{"formula": "CoPtNi2Si4", "sg": "Pm", "case": "uniaxial strain ε = +0.8% along [100]", "xc": "PBE", "longest distance from Pt to its first shell of neighbours [Å]": 2.815, "mean transverse strain [%]": -0.309}
{"formula": "IrPtO4", "sg": "Pmmm", "case": "-0.5% biaxial strain in the (001) plane", "xc": "PBE", "longest distance from Pt to its first shell of neighbours [Å]": 2.022, "strain normal to the (001) plane [%]": 0.285}
{"formula": "Fe2Pt2PdNi", "sg": "Cm", "case": "+2.4% uniaxial strain along [100]", "xc": "LDA", "longest distance from Pt to its first shell of neighbours [Å]": 2.681, "mean transverse strain [%]": -0.757}
{"formula": "PtPdNi2Ge4", "sg": "Pm", "case": "+1.5% (001) biaxial strain", "xc": "PBEsol", "longest distance from Pt to its first shell of neighbours [Å]": 2.933, "strain normal to the (001) plane [%]": -1.815}
{"formula": "PtCuAl4", "sg": "Cmmm", "xc": "r2SCAN", "longest distance from Pt to its first shell of neighbours [Å]": 2.855}
{"formula": "TaPt3", "sg": "Pmmn", "case": "-3% (001) biaxial strain", "xc": "r2SCAN", "longest distance from Pt to its first shell of neighbours [Å]": 2.906, "strain normal to the (001) plane [%]": 3.093}
{"formula": "PtPdSi2", "sg": "P21/m", "case": "-0.5% uniaxial strain along [100]", "xc": "PBEsol", "longest distance from Pt to its first shell of neighbours [Å]": 2.915, "mean transverse strain [%]": 0.158}
{"formula": "PtNiAl2", "sg": "Pmn21", "xc": "PBEsol", "longest distance from Pt to its first shell of neighbours [Å]": 2.740}
{"formula": "Mn6Pt5Cu", "sg": "Pmmm", "xc": "PBE", "longest distance from Pt to its first shell of neighbours [Å]": 3.017}
{"formula": "ZrPt2NiGe4", "sg": "Pm", "case": "uniaxial strain ε = +2% along [010]", "xc": "PBEsol", "longest distance from Pt to its first shell of neighbours [Å]": 3.085, "mean transverse strain [%]": -0.723}
{"formula": "MoPtNi", "sg": "Imm2", "case": "+1% uniaxial strain along [001]", "xc": "PBEsol", "longest distance from Pt to its first shell of neighbours [Å]": 2.696, "mean transverse strain [%]": -0.315}
{"formula": "Pt5Ni3Ge2Si6", "sg": "Pm", "case": "-1.2% uniaxial strain along [100]", "xc": "PBE", "longest distance from Pt to its first shell of neighbours [Å]": 2.954, "mean transverse strain [%]": 0.433}
{"formula": "PtNi3Ge2Si2", "sg": "Pm", "case": "at p = 1.5 GPa", "xc": "PBE", "longest distance from Pt to its first shell of neighbours [Å]": 2.889, "change in volume [%]": -0.979}
{"formula": "HfPtS4", "sg": "P2/m", "case": "uniaxial strain ε = -1.6% along [001]", "xc": "PBE+D3(BJ)", "longest distance from Pt to its first shell of neighbours [Å]": 2.440, "mean transverse strain [%]": 0.361}
{"formula": "PtIrSi2", "sg": "Pmn21", "xc": "PBEsol", "longest distance from Pt to its first shell of neighbours [Å]": 2.982}
{"formula": "PtPd2NiSi4", "sg": "Pm", "case": "+1.6% (100) biaxial strain", "xc": "PBE", "longest distance from Pt to its first shell of neighbours [Å]": 2.967, "strain normal to the (100) plane [%]": -1.187}
{"formula": "PtPd3Ni2Si3", "sg": "Amm2", "case": "uniaxial strain ε = -1% along [001]", "xc": "PBEsol", "longest distance from Pt to its first shell of neighbours [Å]": 2.424, "mean transverse strain [%]": 0.401}
{"formula": "PdPt2Co3O6", "sg": "C2/m", "case": "-2.4% (001) biaxial strain", "xc": "PBEsol", "longest distance from Pt to its first shell of neighbours [Å]": 1.989, "strain normal to the (001) plane [%]": 1.347}
{"formula": "WMo2Pt6", "sg": "C2/m", "case": "uniaxial strain ε = -0.8% along [001]", "xc": "PBEsol", "longest distance from Pt to its first shell of neighbours [Å]": 2.799, "mean transverse strain [%]": 0.211}
{"formula": "TiPtNi2Si4", "sg": "Pm", "case": "at 15 GPa", "xc": "LDA", "longest distance from Pt to its first shell of neighbours [Å]": 2.947, "change in volume [%]": -8.167}
{"formula": "Pt3IrSi4", "sg": "Pm", "case": "-1.5% (001) biaxial strain", "xc": "PBE", "longest distance from Pt to its first shell of neighbours [Å]": 2.971, "strain normal to the (001) plane [%]": 1.386}
{"formula": "Pt3PdGeSi3", "sg": "Pm", "case": "uniaxial strain ε = +2% along [100]", "xc": "LDA", "longest distance from Pt to its first shell of neighbours [Å]": 3.007, "mean transverse strain [%]": -0.703}
{"formula": "ordered PtSi0.75Ge0.25", "sg": "Pm", "case": "+3% (001) biaxial strain", "xc": "r2SCAN", "longest distance from Pt to its first shell of neighbours [Å]": 3.105, "strain normal to the (001) plane [%]": -2.721}
{"formula": "MnFePtNi", "sg": "Pmmm", "case": "uniaxial strain ε = +1.5% along [001]", "xc": "PBEsol", "longest distance from Pt to its first shell of neighbours [Å]": 2.608, "mean transverse strain [%]": -0.545}